First-principles data

CoCp2 adsorbed on Si(100)-(2×1), with one OH and one H on each dimer, and every OH on the same side of the row (coverage 0.85 per nm², intact) was studied in r2SCAN+rVV10 (remark: the gap nearly closes, so it's sensitive to the cell and method), where its shortest nonbonded distance from C of the adsorbed species to H of the substrate surface equals 2.48 Å, its largest change in cobalt-carbon bond length on adsorption equals -0.031 Å and its maximum adsorption-induced C–C bond length change equals -0.012 Å.